rev-vdW-DF2 gives an ordered monolayer of the alkyne C8H6 (R-C≡CH → RCC* + ½ H2, R = phenyl) on adsorbate-free RuAl(110) (remark: not checked against measurements; r2SCAN+rVV10's magnetism here may be an artefact; a small difference, which magnifies errors) a differential reaction energy per molecule from 3.19 to 3.99 molecules/nm² (negative = favorable) of -2.9 eV.